First-principles data

SrAgInSn2 in I-4m2 | r²SCAN | 5s orbital population per Sn atom (occupied states) 1.4 | EF-referenced center of mass of the occupied Sn 5s partial DOS -7.97 eV | 5p orbital population per Sn atom (occupied states) 3.2 | EF-referenced center of mass of the occupied Sn 5p partial DOS -3.03 eV